| Compound | Symmetry | Case | Method | Result |
|---|---|---|---|---|
| ordered Mo0.75W0.25S2 | Imm2 | +2% biaxial strain in the (010) plane, other dimensions held | r²SCAN+D3(BJ) | average nearest-neighbour interatomic distance 2.415 Å; minimum first-shell distance around S 2.410 Å; maximum first-shell bond length around sulfur 2.426 Å |
| Pt1 Se4 Ta1 | P2/m | on the lattice of TaPtS4 | PBE+D3(BJ) | average nearest-neighbour interatomic distance 2.531 Å; ⟨d_NN⟩ (Se site, 3-fold coordination) 2.544 Å |